formula & space group & system & theory & result \\
\hline
Ni$_2$CuIn$_4$ & R-3m & - & MACE-MPA-0 (machine-learned potential) & lowest optical phonon at the zone centre (negative if imaginary) 66.03 cm⁻¹ \\
ordered Mg$_{0.2}$Cd$_{0.8}$O & I4/m & -1% strain applied along the [100] axis & DFT-r2SCAN & energy relative to the unstrained cell 0.641 meV/atom; uniaxial stress, positive in tension -1.556 GPa \\